Computed values

HSE06@PBE run on wurtzite cadmium(II) telluride (P63mc), (10-10)-oriented surface, thickness t = 12.1 Å finished: CBM depth below vacuum = 3.9 eV [experimental value: CdTe (cubic, F-43m): electron affinity 4.28 eV]